Simulation summary

HSE03 predicts that CuPdCo$_8$Ni (Cm, No. 8) (remark: doubtful: it includes the strain energy of another functional's geometry) has an E$_{mix}$ (ref. Pd$_2$Co$_8$Ni and Cu$_2$Co$_8$Ni, both C2/m) of -7.147 meV/atom.